Computed values

| Compound | Space group | Case | Theory | Remark | Result |
|---|---|---|---|---|---|
| cubic rocksalt (B1) AlN with 16.7% lutetium substitution on the cation sublattice | - | zero stress, one Al40Lu8N48 special quasirandom structure (SQS) | DFT-PBEsol | not checked against measurements | lattice parameter a 4.193 Å |
| wurtzite-type ZnO with calcium substituted on 25% of the cation sites | - | (0001) thin film under -1% biaxial strain, one quasirandom Zn36Ca12O48 supercell | HSE06 on r²SCAN+rVV10 geometries | this method missed its lab check | theoretical band-gap energy (counting any defect levels) 3.19 eV |
| the intermediate in the aqueous cleavage of the Si-O bond of Si(CH3)3-OSi(OH)3 (a cluster model of a silylated oxide or low-k film) by HF | - | 3 further explicit waters, etchant at 1 mol/L, associative path; at this point: adduct | ωB97M-V/SMD//B3LYP-D4 | - | Si(central)–O(leaving) Wiberg index 0.47; partial charge on the central Si from IAO population analysis 1.55 e; IAO charge on the leaving O -1.04 e; WBI(Si–F, new bond) 0.31 |
| β-trisilicon tetranitride | - | C-H pair (C(Si)–H(i)), spin state with total moment 1 μB for defect charge 0 and 0 μB for defect charge -1, metastable form of the defect at charge 0 | hybrid DFT (HSE06) | it has rearranged away from the named sites; one charge is never the lowest (negative U); such values missed their lab check | emission bandwidth at 0 K for electron capture by a center of charge 0 0.68 eV; photoluminescence linewidth at 0 K for recombination of a valence-band hole with the defect in charge state -1 0.63 eV |
| alpha-quartz silicon dioxide | P3_221, #154 | C-C pair (C(O)–C(Si)), charge +1, spin 1/2, about C1 symmetry, nucleus: O with 1 C at 1.33 Å and 1 Si at 1.67 Å, 1.33 Å from the atom with the most spin | r²SCAN on HSE06 geometries | in a test radical the isotropic part was over 25% off the all-electron value | isotropic ¹⁷O hyperfine constant A_iso -30.9 MHz; ¹⁷O axial hyperfine parameter b with A∥ = a + 2b -29.0 MHz |
| amorphous MoO3, OH coverage 4.1 nm⁻² (native MoOx model) | - | tetrakis(dimethylamido)hafnium adsorbed on a full inhibitor layer of (dimethylamino)trimethylsilane (bound by SiMe3(NMe2) + H* → SiC3H9* + C2H7N; 2.7 per nm²), less one molecule per cell,, 1.46 nm² surface unit cell | r²SCAN+rVV10 | not checked against measurements; one patch of a glass that a learned potential made | adsorption energy of the intact molecule, negative when bound -1.55 eV |
| adsorbed Si atom on Ru/Si-terminated RuSi(110) (CsCl type) | - | unreconstructed surface | DFT (r2SCAN) | this method missed its lab check on pure metals' adatoms | migration barrier along [001] 0.43 eV; E_f + E_m, diffusion ∥ [001], stoichiometric, 300 °C 0.60 eV; migration energy perpendicular to [001] 0.32 eV; Arrhenius activation energy for diffusion (formation + migration) at right angles to [001], stoichiometric material at 300 °C 0.48 eV |
| reaction Mo(C6H6)2* → Mo(cyclo[CCHCHCHCHCH])(C6H6)* + H* on Mo(110) precovered with 11.4 H per nm² | - | 1.75 nm² surface supercell | rev-vdW-DF2 | the barrier may be too high, as the path starts above the reactants' lowest state | d(C–H) at the transition state for the bond being cleaved 1.46 Å; modulus of the imaginary harmonic frequency of the transition structure on a rigid slab 1031 cm⁻¹; net adsorbate charge at the transition state from Bader analysis -0.43 e; zero-point vibrational energy correction to the forward reaction barrier -0.09 eV |
| wolfram (W) | Im-3m, #229 | B in an interstitial position (B(i)), energetically favored site, boron surrounded by 6 W, supplied by B2H6 decomposition giving off H2 | DFT (r2SCAN) | this method missed its lab check on heats of solution | energy of solution ΔE_sol (ZPE not included) 2.36 eV; zero-point-corrected energy of solution ΔE_sol 2.06 eV |
| gaseous di-sec-butylamine (HNsBu2) | - | C atom (bonded to H, N and 2 C; one of 2 alike), isolated molecule | r²SCAN+rVV10 | - | interatomic distance between bonded C and H atoms 1.10 Å; interatomic distance between bonded C and N atoms 1.47 Å; C–C bond length 1.53 Å |
| atomic P adsorbed on Ni/Si-terminated NiSi(010) (axes b < a < c) | - | - | r²SCAN+rVV10//rev-vdW-DF2 | the same calculation in rev-vdW-DF2 missed its lab check | formation energy ΔE_f with respect to gaseous PH3 and H2 -1.58 eV |
| gaseous Ga(OMe) | - | name: methoxogallium | ωB97M-V without VV10//ωB97X-D3(BJ) | - | magnitude of the dipole moment 0.88 D |
| pristine TiN(100) | - | ordered monolayer of the carboxylic acid C13H10O2 (R-COOH → RCOO* + ½ H2, R = biphenyl-4-yl) | optB88-vdW on rev-vdW-DF2 geometries | not checked against measurements; a small difference, which magnifies errors | reaction energy per additional molecule as coverage goes from 3.20 to 3.74 nm⁻² (negative if favourable) -3.6 eV; reaction energy per additional molecule as coverage goes from 3.74 to 4.48 nm⁻² (negative if favourable) -4.0 eV |
| aqueous equilibrium [Co(H2O)6]³⁺ + C2H4O7P2⁴⁻ ⇌ [Co(C2H4O7P2)(H2O)3]⁻ + 3 H2O | - | ligand, in any protonation state: 1-hydroxyethane-1,1-diphosphonate | ωB97M-V/C-PCM//B3LYP-D4 with no outer waters | the same calculation in ωB97M-V/SMD missed its lab check; a ligand is largely a radical, so the oxidation state is only formal | log stability constant (log₁₀ K) at 25 °C 92.8 |
| m-zirconium oxide | - | Rh dopant on a Zr site (Rh(Zr)), total magnetic moment 3 μB for q = +2 and 2 μB for q = +1 | hybrid DFT (HSE06) | the same atoms are lower as another defect; such values missed their lab check | effective phonon energy ħΩ in charge state +2, along the +2/+1 configuration coordinate 33 meV; relaxation energy in charge state +1, from the equilibrium geometry of charge state +2 1.13 eV; dimensionless Huang–Rhys coupling constant S for the defect relaxing in charge state +1 from its charge +2 geometry 27; effective phonon energy ħΩ in charge state +1, along the +2/+1 configuration coordinate 37 meV; emission bandwidth at 0 K for electron capture by a center of charge +2 0.49 eV |
| Σ3 (110) twist grain boundary in diamond-cubic Ge | - | - | DFT (r2SCAN) | not checked against measurements | ideal work of separation referenced to relaxed pristine surfaces 1.76 J/m^2; work of separation of the perfect crystal along the grain boundary planes 2.41 J/m^2 |